DFT results

MnGe$_{2}$Se$_{4}$ [P$\bar{1}$, no. 2] / r2SCAN+rVV10 / mass density 4.89 g/cm³ / energy relative to competing phases 61 meV atom⁻¹ / cohesive energy E$_{c}$ 3.60 eV atom⁻¹